Computed values

Calculations on monoclinic Tl3AsSeS2 (Cm) with DFT-PBEsol (remark: doubtful: the cell and its end members may not have kept one structure) yield an energy of mixing from Tl3AsSe3 and Tl3AsS3 in the R3m structure of 0.033 meV/atom.

With DFT-PBE, we obtain for monoclinic Tl3AsSe2S (Cm) (remark: doubtful: it includes the strain energy of another functional's geometry) an energy of mixing from Tl3AsSe3 and Tl3AsS3 in the R3m structure of 1.158 meV/atom.